First-principles data

HSE06 predicts that ordered Ba<sub>0.25</sub>Sr<sub>0.75</sub>PtTe (C2/m) (-0.5% uniaxial deformation along [010]) has a V/N of 27.0 A^3/atom.
HSE06 gives NaGaTe2 (Cccm) a calculated VBM–CBM gap of 1.14 eV.
HSE06 predicts that ZrS (P4/nmm) (+3% biaxial strain in the (110) plane) has a near-Fermi-level density of states (DOS, window half-width ≈ 0.2 eV) of 0.490 states/eV per atom.
MACE-MPA-0 (machine-learned potential) predicts that N<sub>3</sub>Sc<sub>2</sub>Ti (Cmmm) has a V/N of 10.8 A^3/atom.